With r2SCAN, we obtain for the (11-1) surface of (NH4)3MgZn4In2F15 [C2] a specific surface energy of 0.39 J/m2.